First-principles data

Within HSE06+BSE, BaSrSc4O8 in P-31m is found to have a RI at 589 nm (incl. excitons) of 1.980.

1T-Li2NiO2 (up-up-down magnetic order) was studied in HSE06, where its maximum site-projected spin moment equals 1.699 μ_B and its energy relative to the FM-initialized state equals 12.30 meV per Ni atom.

Within vdW-DF-C09, Mg2Pb4I11Br in Pm is found to have a m_h* (harmonic average over directions) of 0.728 mₑ.

Within PBEsol, SiGe in P-6m2 (+1.5% biaxial strain in the (10-10) plane) (remark: doubtful: the gap is so narrow that the bands may be inverted) is found to have a m_h* (harmonic average over directions) of 0.150 mₑ.